Relaxed structures from a DFT study of an O vacancy near the interface of monoclinic HfO2(001) on amorphous SiO2

They can include metastable forms and reference structures, such as a clean host or a free molecule. Learned potentials proposed many of the starting structures, and made any amorphous part.

A reaction's end (H3Hf50NO177Si39), relaxed in HSE06:
270
Lattice="11.4649 0 0 0.1224 11.5557 0 0 0 26.6217" pbc="T T T"
O 10.513 1.844 0.118
O 0.548 4.091 0.066
O 7.961 8.836 0.111
O 3.476 11.335 0.108
O 1.202 6.747 0.245
O 2.915 8.651 0.157
O 6.179 4.153 0.302
O 2.809 2.309 0.52
O 9.657 5.312 0.529
O 7.486 0.261 0.628
O 0.616 9.323 0.561
Hf 5.72 11.413 0.659
O 5.468 7.011 0.808
Hf 3.557 6.782 1.006
Hf 10.019 9.027 0.993
Hf 0.805 2.244 1.23
Hf 7.772 4.503 1.25
Hf 9.147 0.804 1.422
Hf 4.748 3.195 1.38
Hf 0.145 5.597 1.599
Hf 2.435 10.12 1.592
Hf 6.836 8.015 1.689
O 1.223 0.335 1.802
O 8.325 2.699 1.812
O 3.636 4.892 1.776
O 5.856 9.75 1.889
O 10.648 7.367 2.02
O 5.491 1.461 2.351
O 10.149 10.707 2.422
O 7.765 6.185 2.466
O 0.927 3.789 2.551
O 3.308 8.372 2.616
O 10.839 1.761 2.74
O 8.634 8.689 2.733
O 6.319 4.038 2.818
O 1.711 6.286 2.824
O 3.872 10.975 2.821
O 3.566 2.859 3.239
O 10.352 5.137 3.241
O 8.169 0.578 3.303
O 1.266 9.757 3.295
O 5.924 7.611 3.516
Hf 0.228 0.017 3.669
Hf 7.157 2.31 3.683
Hf 2.645 4.626 3.701
Hf 9.514 6.987 3.721
Hf 4.857 9.365 3.773
Hf 3.986 1.068 4.047
Hf 8.683 10.319 4.12
Hf 10.877 3.366 4.158
Hf 6.336 5.705 4.172
Hf 1.791 7.947 4.152
O 1.952 0.796 4.433
O 8.868 3.075 4.486
O 4.34 5.424 4.473
O 6.674 10.061 4.466
O 11.245 7.579 4.583
O 5.879 1.334 5.037
O 1.325 3.654 5.103
O 8.232 5.952 5.112
O 10.566 10.571 5.078
O 3.665 8.27 5.19
O 11.162 1.483 5.331
O 6.612 3.792 5.367
O 2.088 6.1 5.408
O 8.975 8.406 5.388
O 4.398 10.735 5.381
O 3.611 2.05 5.917
O 1.383 9.001 5.934
O 10.514 4.397 5.957
O 8.3 11.291 5.957
O 5.98 6.597 6.061
Hf 1.605 1.751 6.289
Hf 8.493 4.075 6.325
Hf 6.299 10.978 6.314
Hf 3.951 6.381 6.372
Hf 10.873 8.653 6.357
Hf 9.921 0.44 6.731
Hf 5.338 2.76 6.713
Hf 0.789 5.097 6.774
Hf 7.715 7.377 6.795
Hf 3.119 9.679 6.777
O 8.948 2.231 7.082
O 4.358 4.529 7.109
O 6.721 9.144 7.109
O 2.161 11.47 7.084
O 11.351 6.9 7.243
O 6.219 1.063 7.66
O 1.66 3.382 7.705
O 8.594 5.679 7.744
O 10.901 10.291 7.699
O 4.021 7.976 7.788
O 0.115 1.312 7.913
O 7.033 3.65 7.951
O 2.471 5.943 8.018
O 4.802 10.53 7.975
O 9.376 8.217 8.07
O 2.012 9.312 8.533
O 8.886 0.123 8.576
O 4.299 2.435 8.56
O 11.19 4.772 8.587
O 6.697 7.077 8.674
Hf 7.91 1.904 8.882
Hf 3.34 4.221 8.938
Hf 1.072 11.131 8.901
Hf 5.693 8.834 8.967
Hf 10.267 6.546 9.072
Hf 4.711 0.605 9.325
Hf 0.142 2.933 9.333
Hf 7.145 5.234 9.384
Hf 2.547 7.562 9.441
Hf 9.418 9.854 9.418
O 2.703 0.229 9.719
O 9.619 2.588 9.747
O 7.412 9.585 9.738
O 5.124 4.94 9.765
O 0.565 7.127 9.981
O 6.616 0.859 10.244
O 2.042 3.155 10.287
O 8.977 5.487 10.346
O 11.304 10.127 10.324
O 4.457 7.753 10.397
O 0.399 1.061 10.466
O 7.335 3.346 10.495
O 2.857 5.591 10.588
O 5.128 10.211 10.592
O 9.758 7.989 10.804
O 4.331 1.538 11.124
O 2.192 8.811 11.118
O 11.27 3.954 11.171
O 9.025 10.876 11.217
Hf 2.282 1.312 11.453
O 6.761 6.147 11.471
Hf 9.198 3.671 11.559
Hf 4.778 5.889 11.558
Hf 7.054 10.484 11.624
Hf 0.218 8.25 11.718
Hf 6.2 2.212 11.819
Hf 10.616 0.104 11.931
Hf 1.549 4.598 11.978
Hf 3.896 9.359 12.014
O 5.101 3.907 12.392
Hf 8.427 7.057 12.363
O 7.493 8.783 12.41
O 9.746 1.919 12.514
O 2.842 11.068 12.462
O 1.556 6.819 12.569
O 7.209 0.664 12.828
O 2.597 2.929 12.799
O 0.847 0.786 12.947
O 0.206 10.023 12.888
O 7.721 2.981 12.995
O 9.353 5.066 13.005
O 4.145 7.529 12.957
O 5.38 10.581 13.127
O 3.341 5.25 13.198
O 10.556 7.152 13.199
Si 4.036 3.282 13.486
Si 1.539 10.848 13.535
Si 8.442 1.55 13.621
O 4.882 1.756 13.586
O 0.463 4.781 13.602
Si 2.828 6.746 13.573
N 9.457 0.068 13.912
Si 10.603 5.62 13.899
O 2.292 9.273 13.917
Si 5.097 0.219 14.225
H 9.095 10.797 14.245
O 8.044 6.915 14.339
H 10.141 0.28 14.629
O 3.996 3.647 15.016
O 2.515 7.079 15.122
O 1.446 11.284 15.142
O 3.918 11.47 15.086
O 8.169 1.907 15.257
O 6.234 0.292 15.351
Si 1.946 8.583 15.38
O 10.402 5.354 15.484
O 0.379 8.565 15.728
O 9.203 8.798 15.728
Si 8.206 7.5 15.811
H 10.685 10.802 15.878
Si 2.754 11.049 16.081
Si 6.936 1.47 16.215
Si 10.576 9.422 16.292
O 6.774 7.908 16.41
O 5.94 2.728 16.533
Si 4.566 3.582 16.505
O 2.748 9.467 16.466
O 4.711 5.124 16.936
Si 10.145 5.649 17.05
O 8.799 6.532 16.994
O 2.758 0.305 17.434
O 3.382 2.904 17.358
O 11.421 6.487 17.596
O 4.54 7.708 17.617
O 7.262 0.782 17.656
Si 6.034 8.344 17.762
O 6.247 9.939 17.839
O 10.549 9.496 17.898
Si 4.093 6.189 17.985
O 9.986 4.423 18.134
O 2.498 6.084 18.128
Si 2.866 1.686 18.253
Si 7.065 11.082 18.649
O 1.372 1.954 18.762
Si 1.038 6.286 18.777
O 10.79 0.238 19.192
O 6.579 7.749 19.183
Si 10.12 10.378 19.179
O 8.512 10.593 19.216
O 3.937 1.528 19.427
O 4.798 5.8 19.382
Si 10.62 4.216 19.644
O 0.583 4.991 19.64
O 1.029 7.596 19.699
Si 0.278 1.391 19.81
O 6.058 11.41 19.873
O 10.8 2.672 20.079
Si 6.056 6.517 20.088
O 7.278 5.498 20.288
O 10.672 9.485 20.411
O 1.84 9.936 20.483
Si 4.783 0.758 20.553
Si 0.669 8.813 20.66
O 9.697 4.844 20.817
O 1.1 0.837 21.109
O 5.646 1.829 21.377
O 3.775 11.515 21.436
Si 8.25 5.009 21.482
Si 2.188 11.137 21.527
O 5.476 6.922 21.555
O 7.663 3.584 22.048
O 5.168 4.285 21.994
O 0.657 8.334 22.201
Si 6.15 3.035 22.295
Si 5.026 5.778 22.61
O 8.276 6.158 22.649
O 1.754 10.576 23.006
O 3.544 5.913 23.171
Si 0.813 9.308 23.473
O 6.008 2.443 23.807
O 6.014 5.857 23.885
Si 7.423 6.604 23.97
O 10.84 9.805 23.99
O 7.168 8.171 24.237
O 10.169 0.693 24.343
O 11.252 2.988 24.432
O 1.737 4.663 24.378
O 8.332 10.402 24.501
O 3.519 1.434 24.588
Si 3.235 5.187 24.594
O 1.417 8.434 24.675
O 10.753 5.515 24.77
Si 9.854 10.758 24.818
Si 4.807 2.425 24.868
O 4.168 3.895 24.916
Si 0.356 4.359 25.078
Si 11.114 1.616 25.223
O 8.193 6.03 25.277
Si 7.316 9.408 25.288
O 1.147 1.084 25.703
O 5.986 10.198 25.702
O 3.46 6.193 25.777
Si 9.718 6.225 25.78
Si 2.785 1.101 25.995
O 10.172 7.729 26.028
O 5.235 1.83 26.336
Si 1.418 8.231 26.259
O 10.004 10.766 26.437
